Computed values

gas-phase conversion of SiHCl(OH)2 to SiH(OH)3 via protonolysis by H2O with release of HCl by transition-state theory with Eckart tunneling on CCSD(T)//ωB97X-D3(BJ) (remark: the same calculation in ωB97M-V missed its lab check on rates) → log10 k at 100 °C (high-pressure limit, k in cm³ molecule⁻¹ s⁻¹) -23.8, log10 k at 200 °C (high-pressure limit, k in cm³ molecule⁻¹ s⁻¹) -21.8, log10 k at 300 °C (high-pressure limit, k in cm³ molecule⁻¹ s⁻¹) -20.5, log10 k at 400 °C (high-pressure limit, k in cm³ molecule⁻¹ s⁻¹) -19.5
gas-phase protolysis Rh(EtCp)(cod) + HI → Rh(cod)I + EtCpH, EtCpH: 1-ethylcyclopentadiene, cod: 1,5-cyclooctadiene by transition-state theory with Eckart tunneling on PW6B95-D3(BJ)//ωB97X-D3(BJ) (remark: the same calculation in ωB97M-V missed its lab check on rates) → log10 k at 100 °C (high-pressure limit, k in cm³ molecule⁻¹ s⁻¹) -18.9, log10 k at 200 °C (high-pressure limit, k in cm³ molecule⁻¹ s⁻¹) -17.8, log10 k at 300 °C (high-pressure limit, k in cm³ molecule⁻¹ s⁻¹) -17.1, log10 k at 400 °C (high-pressure limit, k in cm³ molecule⁻¹ s⁻¹) -16.6
gas-phase conversion of GeCl2(OCH3)2 to GeCl(OCH3)3 via protonolysis by CH3OH with release of HCl by transition-state theory with Eckart tunneling on PBE0-D3(BJ)//ωB97X-D3(BJ) (remark: the same calculation in ωB97M-V missed its lab check on rates) → log10 k at 100 °C (high-pressure limit, k in cm³ molecule⁻¹ s⁻¹) -22.5, log10 k at 200 °C (high-pressure limit, k in cm³ molecule⁻¹ s⁻¹) -20.8, log10 k at 300 °C (high-pressure limit, k in cm³ molecule⁻¹ s⁻¹) -19.7, log10 k at 400 °C (high-pressure limit, k in cm³ molecule⁻¹ s⁻¹) -18.9
the gas-phase addition MoOCl3 + HI → Mo(OH)Cl3I by transition-state theory with Eckart tunneling on CCSD(T)//ωB97X-D3(BJ) (remark: not checked against measurements; may be far slower at low pressure; its basis overbinds saddles with such heavy atoms, so the barrier is probably too low) → log10 k at 100 °C (high-pressure limit, k in cm³ molecule⁻¹ s⁻¹) -21.5, log10 k at 200 °C (high-pressure limit, k in cm³ molecule⁻¹ s⁻¹) -20.0, log10 k at 300 °C (high-pressure limit, k in cm³ molecule⁻¹ s⁻¹) -19.0, log10 k at 400 °C (high-pressure limit, k in cm³ molecule⁻¹ s⁻¹) -18.2
the gas-phase ligand exchange GeH2Cl2 + SiH4 → GeH3Cl + SiH3Cl by transition-state theory with Eckart tunneling on ωB97M-V//ωB97X-D3(BJ) (remark: not checked against measurements) → log10 k at 100 °C (high-pressure limit, k in cm³ molecule⁻¹ s⁻¹) -35.7, log10 k at 200 °C (high-pressure limit, k in cm³ molecule⁻¹ s⁻¹) -30.8, log10 k at 300 °C (high-pressure limit, k in cm³ molecule⁻¹ s⁻¹) -27.6, log10 k at 400 °C (high-pressure limit, k in cm³ molecule⁻¹ s⁻¹) -25.3
the gas-phase ligand exchange SiH2(CH3)2 + SiH4 → SiH3CH3 + SiH3CH3 by transition-state theory with Eckart tunneling on CCSD(T)//ωB97X-D3(BJ) (remark: not checked against measurements) → log10 k at 100 °C (high-pressure limit, k in cm³ molecule⁻¹ s⁻¹) -55.6, log10 k at 200 °C (high-pressure limit, k in cm³ molecule⁻¹ s⁻¹) -46.7, log10 k at 300 °C (high-pressure limit, k in cm³ molecule⁻¹ s⁻¹) -40.8, log10 k at 400 °C (high-pressure limit, k in cm³ molecule⁻¹ s⁻¹) -36.7
the gas-phase protolysis MoBr4 + (CH3)3CNH2 → Mo((CH3)3CNH)Br3 + HBr by transition-state theory with Eckart tunneling on PW6B95-D3(BJ)//ωB97X-D3(BJ) (remark: the same calculation in ωB97M-V missed its lab check on rates) → log10 k at 100 °C (high-pressure limit, k in cm³ molecule⁻¹ s⁻¹) -20.6, log10 k at 200 °C (high-pressure limit, k in cm³ molecule⁻¹ s⁻¹) -19.4, log10 k at 300 °C (high-pressure limit, k in cm³ molecule⁻¹ s⁻¹) -18.5, log10 k at 400 °C (high-pressure limit, k in cm³ molecule⁻¹ s⁻¹) -18.0
gas-phase protolysis Ru(CH3)Cp(CO)2 + CH3OH → Ru(CH3O)(CH3)(CO)2 + CpH by transition-state theory with Eckart tunneling on PW6B95-D3(BJ)//ωB97X-D3(BJ) (remark: the same calculation in ωB97M-V missed its lab check on rates) → log10 k at 100 °C (high-pressure limit, k in cm³ molecule⁻¹ s⁻¹) -33.3, log10 k at 200 °C (high-pressure limit, k in cm³ molecule⁻¹ s⁻¹) -29.2, log10 k at 300 °C (high-pressure limit, k in cm³ molecule⁻¹ s⁻¹) -26.6, log10 k at 400 °C (high-pressure limit, k in cm³ molecule⁻¹ s⁻¹) -24.7
the gas-phase protolysis SiH3N(CH3)2 + CH3CH(CH3)OH → SiH3OCH(CH3)2 + HN(CH3)2 by transition-state theory with Eckart tunneling on CCSD(T)//ωB97X-D3(BJ) (remark: the same calculation in ωB97M-V missed its lab check on rates) → log10 k at 100 °C (high-pressure limit, k in cm³ molecule⁻¹ s⁻¹) -23.4, log10 k at 200 °C (high-pressure limit, k in cm³ molecule⁻¹ s⁻¹) -21.9, log10 k at 300 °C (high-pressure limit, k in cm³ molecule⁻¹ s⁻¹) -20.8, log10 k at 400 °C (high-pressure limit, k in cm³ molecule⁻¹ s⁻¹) -20.1
vapor-phase conversion of WOF4 and In(CH3)3 into WO(CH3)F3 and In(CH3)2F by exchange of ligands by transition-state theory with Eckart tunneling on ωB97M-V//ωB97X-D3(BJ) (remark: not checked against measurements) → log10 k at 100 °C (high-pressure limit, k in cm³ molecule⁻¹ s⁻¹) -17.0, log10 k at 200 °C (high-pressure limit, k in cm³ molecule⁻¹ s⁻¹) -16.6, log10 k at 300 °C (high-pressure limit, k in cm³ molecule⁻¹ s⁻¹) -16.3, log10 k at 400 °C (high-pressure limit, k in cm³ molecule⁻¹ s⁻¹) -16.0
gas-phase exchange reaction Nb(N(CH3)2)5 + SiH2Cl2 → Nb(N(CH3)2)4Cl + SiH2ClN(CH3)2 by transition-state theory with Eckart tunneling on PBE0-D3(BJ)//ωB97X-D3(BJ) (remark: not checked against measurements) → log10 k at 100 °C (high-pressure limit, k in cm³ molecule⁻¹ s⁻¹) -19.9, log10 k at 200 °C (high-pressure limit, k in cm³ molecule⁻¹ s⁻¹) -19.3, log10 k at 300 °C (high-pressure limit, k in cm³ molecule⁻¹ s⁻¹) -18.9, log10 k at 400 °C (high-pressure limit, k in cm³ molecule⁻¹ s⁻¹) -18.6
gas-phase conversion of AlH(CH3)2 to Al(CH3S)(CH3)2 via protonolysis by CH3SH with release of H2 by transition-state theory with Eckart tunneling on r²SCAN-D4//ωB97X-D3(BJ) (remark: the same calculation in ωB97M-V missed its lab check on rates; overstated, as the saddle lies below the reactants) → log10 k at 100 °C (high-pressure limit, k in cm³ molecule⁻¹ s⁻¹) -10.5, log10 k at 200 °C (high-pressure limit, k in cm³ molecule⁻¹ s⁻¹) -11.3, log10 k at 300 °C (high-pressure limit, k in cm³ molecule⁻¹ s⁻¹) -11.8, log10 k at 400 °C (high-pressure limit, k in cm³ molecule⁻¹ s⁻¹) -12.1
gas-phase ligand exchange NbH3Cp2 + SiH2Cl2 → NbH2Cp2Cl + SiH3Cl by transition-state theory with Eckart tunneling on PBE0-D3(BJ)//ωB97X-D3(BJ) (remark: not checked against measurements; part of the path wasn't followed, so the barrier may be higher) → log10 k at 100 °C (high-pressure limit, k in cm³ molecule⁻¹ s⁻¹) -27.6, log10 k at 200 °C (high-pressure limit, k in cm³ molecule⁻¹ s⁻¹) -24.9, log10 k at 300 °C (high-pressure limit, k in cm³ molecule⁻¹ s⁻¹) -23.1, log10 k at 400 °C (high-pressure limit, k in cm³ molecule⁻¹ s⁻¹) -21.8
gas-phase oxidative addition RhCp + H2S → RhHCp(SH) by transition-state theory with Eckart tunneling on PBE0-D3(BJ)//ωB97X-D3(BJ) (remark: the same calculation in ωB97M-V missed its lab check on rates; in ωB97M-V at 300 °C it's limited by collisions, so only an upper bound; part of the path wasn't followed, so the barrier may be higher; needs a change of spin, so may be far slower; overstated, as the saddle lies below the reactants; may be far slower at low pressure) → log10 of the high-pressure-limit rate constant (cm³ molecule⁻¹ s⁻¹) for the triplet pathway at 100 °C -9.4, log10 of the high-pressure-limit rate constant (cm³ molecule⁻¹ s⁻¹) for the triplet pathway at 200 °C -9.3, log10 of the high-pressure-limit rate constant (cm³ molecule⁻¹ s⁻¹) for the triplet pathway at 300 °C -9.3, log10 of the high-pressure-limit rate constant (cm³ molecule⁻¹ s⁻¹) for the triplet pathway at 400 °C -9.3
gas-phase conversion of Ta(CH3)3Cl2 to Ta(NH2NH)(CH3)3Cl via protonolysis by N2H4 with release of HCl by transition-state theory with Eckart tunneling on PW6B95-D3(BJ)//ωB97X-D3(BJ) (remark: the same calculation in ωB97M-V missed its lab check on rates; one step's saddle wasn't found in DFT) → log10 k at 100 °C (high-pressure limit, k in cm³ molecule⁻¹ s⁻¹) -15.3, log10 k at 200 °C (high-pressure limit, k in cm³ molecule⁻¹ s⁻¹) -15.1, log10 k at 300 °C (high-pressure limit, k in cm³ molecule⁻¹ s⁻¹) -15.0, log10 k at 400 °C (high-pressure limit, k in cm³ molecule⁻¹ s⁻¹) -14.8
gas-phase addition Mo((CH3)3CN)2Cl2 + SiH4 → MoH(SiH3NC(CH3)3)((CH3)3CN)Cl2 by transition-state theory with Eckart tunneling on ωB97M-V//ωB97X-D3(BJ) (remark: not checked against measurements; may be far slower at low pressure) → log10 k at 100 °C (high-pressure limit, k in cm³ molecule⁻¹ s⁻¹) -26.2, log10 k at 200 °C (high-pressure limit, k in cm³ molecule⁻¹ s⁻¹) -23.7, log10 k at 300 °C (high-pressure limit, k in cm³ molecule⁻¹ s⁻¹) -22.0, log10 k at 400 °C (high-pressure limit, k in cm³ molecule⁻¹ s⁻¹) -20.8
the gas-phase ligand exchange TiHI3 + SiH4 → TiH2I2 + SiH3I by transition-state theory with Eckart tunneling on r²SCAN-D4//ωB97X-D3(BJ) (remark: not checked against measurements) → log10 k at 100 °C (high-pressure limit, k in cm³ molecule⁻¹ s⁻¹) -25.7, log10 k at 200 °C (high-pressure limit, k in cm³ molecule⁻¹ s⁻¹) -22.5, log10 k at 300 °C (high-pressure limit, k in cm³ molecule⁻¹ s⁻¹) -20.9, log10 k at 400 °C (high-pressure limit, k in cm³ molecule⁻¹ s⁻¹) -19.8
vapor-phase conversion of Pt(CH2CHCH2)2 and BH3 into PtH(CH2CHCH2) and BH2CH2CHCH2 by exchange of ligands by transition-state theory with Eckart tunneling on PW6B95-D3(BJ)//ωB97X-D3(BJ) (remark: not checked against measurements) → log10 k at 100 °C (high-pressure limit, k in cm³ molecule⁻¹ s⁻¹) -17.8, log10 k at 200 °C (high-pressure limit, k in cm³ molecule⁻¹ s⁻¹) -15.4, log10 k at 300 °C (high-pressure limit, k in cm³ molecule⁻¹ s⁻¹) -14.1, log10 k at 400 °C (high-pressure limit, k in cm³ molecule⁻¹ s⁻¹) -13.6
gas-phase conversion of TaBr2I3 to TaBrI4 via protonolysis by HI with release of HBr by transition-state theory with Eckart tunneling on CCSD(T)//ωB97X-D3(BJ) (remark: the same calculation in ωB97M-V missed its lab check on rates; its basis overbinds saddles with such heavy atoms, so the barrier is probably too low) → log10 k at 100 °C (high-pressure limit, k in cm³ molecule⁻¹ s⁻¹) -16.8, log10 k at 200 °C (high-pressure limit, k in cm³ molecule⁻¹ s⁻¹) -16.1, log10 k at 300 °C (high-pressure limit, k in cm³ molecule⁻¹ s⁻¹) -15.6, log10 k at 400 °C (high-pressure limit, k in cm³ molecule⁻¹ s⁻¹) -15.3
the gas-phase ligand exchange TaH(CH3)2Cl2 + BH3 → TaH2(CH3)Cl2 + BH2CH3 by transition-state theory with Eckart tunneling on PW6B95-D3(BJ)//ωB97X-D3(BJ) (remark: not checked against measurements; in ωB97M-V at 300 °C it's limited by collisions, so only an upper bound; overstated, as the saddle lies below the reactants; the pair may be trapped as a complex) → log10 k at 100 °C (high-pressure limit, k in cm³ molecule⁻¹ s⁻¹) -9.2, log10 k at 200 °C (high-pressure limit, k in cm³ molecule⁻¹ s⁻¹) -9.2, log10 k at 300 °C (high-pressure limit, k in cm³ molecule⁻¹ s⁻¹) -9.1, log10 k at 400 °C (high-pressure limit, k in cm³ molecule⁻¹ s⁻¹) -9.1
the gas-phase silylation RhCl3 + SiHCl3 → Rh(SiCl3)Cl2 + HCl by transition-state theory with Eckart tunneling on PBE0-D3(BJ)//ωB97X-D3(BJ) (remark: not checked against measurements; a ground state's spin is unsure; overstated, as the saddle lies below the reactants) → log10 k at 100 °C (high-pressure limit, k in cm³ molecule⁻¹ s⁻¹) -9.6, log10 k at 200 °C (high-pressure limit, k in cm³ molecule⁻¹ s⁻¹) -9.6, log10 k at 300 °C (high-pressure limit, k in cm³ molecule⁻¹ s⁻¹) -9.6, log10 k at 400 °C (high-pressure limit, k in cm³ molecule⁻¹ s⁻¹) -9.9
gas-phase protolysis ScCp3 + N2H4 → Sc(NH2NH)Cp2 + CpH by transition-state theory with Eckart tunneling on r²SCAN-D4//ωB97X-D3(BJ) (remark: the same calculation in ωB97M-V missed its lab check on rates) → log10 k at 100 °C (high-pressure limit, k in cm³ molecule⁻¹ s⁻¹) -13.1, log10 k at 200 °C (high-pressure limit, k in cm³ molecule⁻¹ s⁻¹) -13.4, log10 k at 300 °C (high-pressure limit, k in cm³ molecule⁻¹ s⁻¹) -13.6, log10 k at 400 °C (high-pressure limit, k in cm³ molecule⁻¹ s⁻¹) -13.7
vapor-phase conversion of Si(CH2CH3)2(CH3)2 and Zn(C2H5)2 into Si(CH2CH3)3(CH3) and Zn(C2H5)(CH3) by exchange of ligands by transition-state theory with Eckart tunneling on PW6B95-D3(BJ)//ωB97X-D3(BJ) (remark: not checked against measurements) → log10 k at 100 °C (high-pressure limit, k in cm³ molecule⁻¹ s⁻¹) -46.0, log10 k at 200 °C (high-pressure limit, k in cm³ molecule⁻¹ s⁻¹) -39.9, log10 k at 300 °C (high-pressure limit, k in cm³ molecule⁻¹ s⁻¹) -35.8, log10 k at 400 °C (high-pressure limit, k in cm³ molecule⁻¹ s⁻¹) -32.9
the gas-phase ligand exchange MoBr4 + Al(CH3)3 → Mo(CH3)Br3 + Al(CH3)2Br by transition-state theory with Eckart tunneling on r²SCAN-D4//ωB97X-D3(BJ) (ωB97X-V for some structures) (remark: not checked against measurements; in ωB97M-V at 300 °C it's limited by collisions, so only an upper bound; one step's saddle wasn't found in DFT; overstated, as the saddle lies below the reactants) → log10 k at 100 °C (high-pressure limit, k in cm³ molecule⁻¹ s⁻¹) -9.6, log10 k at 200 °C (high-pressure limit, k in cm³ molecule⁻¹ s⁻¹) -9.6, log10 k at 300 °C (high-pressure limit, k in cm³ molecule⁻¹ s⁻¹) -9.9, log10 k at 400 °C (high-pressure limit, k in cm³ molecule⁻¹ s⁻¹) -10.4